Computed values

compound & space group & method & net magnetization [Bohr magnetons per atom] \\
\hline
Cs3Mn2P2H & I4/mmm & DFT-r2SCAN & 0.00 \\
tetragonal RbTlTe2 & I4/mcm & DFT-PBE & 0.00 \\